Task: estimate the OFR2 result for a neutral Nb-on-Co antisite in NbCoAl5 in P4/mmm (28-atom cell).
Answer: DOS within ~0.4 eV of E_F 0.521 states/eV per atom

Q: What does optB88-vdW give for the point defect Ni_Rh in CsCl-type RhIn in Pm-3m, no. 221 (25% Ni)?
A: The DOS within ~0.4 eV of E_F is 0.569 states/eV per atom.

Task: estimate the TM result for the point defect In_Ga in VCrFeGa in F-43m, no. 216 (1 in 8) (remark: doubtful).
Answer: DOS within ~0.4 eV of E_F 0.653 states/eV per atom, spin polarization P close to the Fermi level -79.90 %, cell spin magnetic moment 15.95 μB and maximum spin magnetic moment on a single atom 2.020 μB

Task: estimate the OFR2 result for a neutral H interstitial in RuNi6Zn in P4/mmm (32-atom cell).
Answer: DOS within ~0.4 eV of E_F 1.321 states/eV per atom